First-principles data

We ran PBEsol on CrCoFe6Pt2Ni6 (space group Cm) (remark: doubtful) and found that its mean Cr-site bond distance (CN = 12) is 2.528 angstrom.